Computed values

clean ruthenium (0001) surface, (2,4-dimethylpentadienyl)(ethylcyclopentadienyl)ruthenium adsorbed on a full inhibitor layer of butylphosphonic acid (bound by BuPO3H2 → PC4H10O3* + ½ H2; 5.7 per nm²), less one molecule per cell,, cell footprint 1.57 nm² by r2SCAN+rVV10 (remark: the reference layer relaxed to a lower form) -> shortest distance from the molecule's C to an inhibitor's H 2.69 Å, height of the precursor's Ru above the undisturbed layer's top heavy atom 2.1 Å, net Bader charge of the adsorbed molecule 0.01 e
clean molybdenum (110) surface, tricarbonyl(trimethylenemethane)ruthenium adsorbed on a full inhibitor layer of butanal (bound by butanal → C4H7O* + ½ H2; 5.9 per nm²), cell footprint 1.54 nm² by r2SCAN+rVV10 -> shortest distance from the molecule's C to an inhibitor's H 2.85 Å, height of the precursor's Ru above the undisturbed layer's top heavy atom 2.2 Å, net Bader charge of the adsorbed molecule -0.02 e